DFT results

Within r2SCAN+rVV10, the reaction O-H* + O-VO(OiPr)2* → (O)2VO(OiPr)* + iPrOH (later ligand exchange; following O-H* + VO(OiPr)3 → O-VO(OiPr)2* + iPrOH; the grafted V is bonded to one O of the surface) on OH-terminated amorphous SiO2 (4.1 OH/nm²) (1.45 nm² cell) (remark: one patch of a glass that a learned potential made) is found to have a Bader charge of the reacting V atom at the transition state of 2.29 e.